When a sulfur-on-bromine substitution (SBr) (site 2 of 5) in CsHf2Br9 (space group No. 13) (1 in 36) is calculated with DFT (PBEsol), the energy of substitution is 2.42 eV.
We ran PET-MAD-S 1.6 (machine-learned potential) on AuCu2Zn (space group No. 22) and found that its C44 is 60.88 GPa, its Poisson's ratio νH in the Hill approximation is 0.343, its polycrystalline P-wave velocity is 3.943 km s⁻¹, its S-wave velocity of the polycrystalline material is 1.930 km s⁻¹ and its Debye temperature derived from elastic moduli is 270.8 K.